Computed values

Within r2SCANh, InAl2P3 (Imm2, orthorhombic) is found to have a calculated E_gap of 2.3 eV.
SrO3 (Aea2, orthorhombic) was studied in HSE06, where its calculated E_gap equals 4.5 eV.
Pb2YSbO6 (C2/c, monoclinic) was studied in HSE06, where its calculated E_gap equals 4.0 eV.
ordered HgTe0.875Se0.125 (F-43m, cubic) was studied in HSE06, where its calculated E_gap equals 0.0 eV.
BaCuTe2 (P2_1/c, monoclinic) was studied in r2SCAN, where its calculated E_gap equals 0.0 eV.
MnTi2S6 (P-3m1, trigonal) was studied in HSE06, where its calculated E_gap equals 0.6 eV.
ZrTaSi (I4/mmm, tetragonal) was studied in r2SCAN, where its calculated E_gap equals 0.0 eV.
ScInSe3 (Cmc2_1, orthorhombic) was studied in HSE06+D3, where its calculated E_gap equals 1.3 eV.
CaSc2O4 (Fd-3m, cubic) was studied in r2SCAN, where its calculated E_gap equals 4.3 eV.
Within r2SCAN, NiRuSe4 (P2_1/c, monoclinic) is found to have a calculated E_gap of 0.1 eV.
ordered Sc0.25Al0.75N (Cm, monoclinic) was studied in DD-RSH-CAM, where its calculated E_gap equals 5.6 eV.
Cu2SiSe3 (Cc, monoclinic) was studied in HSE06, where its calculated E_gap equals 1.5 eV.